1. Al2O3(0001) (α phase, hydroxylated, terminal OH: 5.1 nm⁻², bridging OH: 5.1 nm⁻²), C atom (bonded to H and 2 C) of intact adsorbed acetylacetone (enol), adsorbate coverage of 0.73 per nm²: r²SCAN ΔSCF on r²SCAN+rVV10 geometries (remark: a bond of the surface opens) C 1s core-level binding energy (CLBE, from the surface's pre-adsorption vacuum level, aligned to one measured peak) 290.91 eV
2. MgO (magnesium oxide), lithium at the magnesium position complexed with nitrogen at the oxygen position, charge -1, spin 1/2, about C4v symmetry, nucleus: Li with 5 O at 2.04 to 2.17 Å and 1 N at 2.23 Å, part of the defect, 2.23 Å from the atom with the most spin: r²SCAN on HSE06 geometries ⁷Li isotropic hyperfine coupling constant 3.68 MHz, axial component b of the ⁷Li hyperfine tensor (A∥ = A_iso + 2b) 3.65 MHz, ⁷Li quadrupolar coupling constant C_Q -0.02 MHz, local spin population from Voronoi analysis 0.033 electrons
3. a shorted capacitor of wurtzite Al0.67Sc0.33N (0001) between Ti-ended TiN(111) electrodes, 8 cation planes thick, ordered alloy with zigzag chains of the rarer cation, rock-salt TiN strained to fit the film, single domain, with Si in place of all the outermost cations at its top interface, polarized toward the top interface: LDA on r²SCAN+rVV10 geometries (remark: the same calculation in HSE06 missed its lab check; the electrode is strained by up to 5.6%) electron barrier Φ_e at the interface with negative bound polarization charge 0.46 eV, electron SBH at the interface on the head side of the polarization vector 1.55 eV, hole Schottky barrier height with polarization pointing away from the interface 2.31 eV, hole barrier height for polarization directed toward the interface 1.23 eV
4. α-quartz silica (No. 154), technetium at the silicon position, charge 0, spin 1/2, about C2 symmetry, nucleus: Si with 4 O at 1.60 to 1.62 Å, 3.16 Å from the atom with the most spin, mean of 2 alike: hybrid DFT (HSE06) (remark: the ground state is unsure) local spin population from Voronoi analysis 0.004 electrons, spin-up minus spin-down p occupation in the atom's PAW sphere 0.001 electrons, d-projected spin magnetization within the atom's PAW sphere 0.002 electrons